First-principles data

CuAl2-type AgIn₂, Mo substitutional on In (Mo_{In}), 1-in-16 replacement; MS0 (remark: doubtful: the run may have ended in a false, metastable or unconverged electronic or spin state); density of states within about 0.4 eV of the Fermi level: 0.475 states/eV per atom; net spin moment of the cell: 0.012 μB; largest spin moment on one atom: 0.018 μB
ScCu₂Al₃ (P6/mmm, No. 191); DFT-r2SCAN; density of states within about 0.4 eV of the Fermi level: 0.277 states/eV per atom
tetragonal cupric chromite (I4₁/amd, No. 141), Ag substitutional on Cu (Ag_{Cu}), 1-in-4 replacement; optPBE-vdW; density of states within about 0.4 eV of the Fermi level: 0.522 states/eV per atom; spin polarisation near the Fermi level: 97.96 %; net spin moment of the cell: 20 μB; largest spin moment on one atom: 2.607 μB
MgCu2-type BaPt₂, Pd substitutional on Pt (Pd_{Pt}), 1-in-16 replacement; r²SCAN+rVV10; density of states within about 0.4 eV of the Fermi level: 0.425 states/eV per atom